Calculated properties

At the GGA-PBEsol level, WRu4Al3 (P4/mmm) shows a C33 of 428.3 GPa, a C44 of 119.1 GPa, a Poisson's ratio (Hill) of 0.282, a longitudinal sound speed in the polycrystalline material of 6.417 km s⁻¹, a polycrystalline transverse sound velocity of 3.538 km s⁻¹ and a Debye temperature from elastic wave velocities of 492.4 K.